intermetallic Pd₄InBi [C2/m] by r2SCAN meta-GGA → formation energy -0.35 eV/atom
calcium zirconium antimonide CaZrSb [P4/nmm] by r2SCAN+rVV10 → formation energy -0.93 eV/atom
CaCl₃H [P2₁/c] by r2SCAN+rVV10 → formation energy -1.90 eV/atom
zirconium indium boride Zr₂InB₂ [Cmmm] by r2SCAN meta-GGA → formation energy -0.74 eV/atom